L10 NiFe (space group P4/mmm), (101)-oriented surface, 8.2-Å-thick slab by r²SCAN (remark: doubtful: it includes the strain energy of another functional's geometry) -> surface energy γ 2.33 J/m^2